Task: estimate the ωB97X-D3(BJ) result for the gas-phase ligand exchange TiCpCl3 + AlH3 → TiHCl3 + AlH2Cp.
Answer: interatomic distance R(Ti-H) of the newly created bond in the first product 1.65 angstrom, Ti-H Mayer BO (bond formed, product 1) 0.97, charge on Ti in the first product from Hirshfeld population analysis 0.44 e, Al-C bond length in the second product (bond formed by the reaction) 2.23 angstrom, Mayer bond order between the newly bonded Al and C atoms in the second product 1.88 and Hirshfeld (stockholder) charge on the second product's Al atom 0.40 e